DFT (r2SCAN) predicts that a V(B)^× center in B3 C3 Ca1 (space group R3m) (28-atom cell) has a density of states within about 0.4 eV of the Fermi level of 0.177 states/eV per atom.